First-principles data

Formula & Space group & Case & Functional & Result \\
\hline
PtPdGeSi & Pm, monoclinic & +0.8% axial strain in the [100] direction & DFT (PBEsol) & volume 15 Å^3/atom \\
TiSiGe & C2/m, monoclinic & - & optB88-vdW & calculated bandgap 0.0 eV \\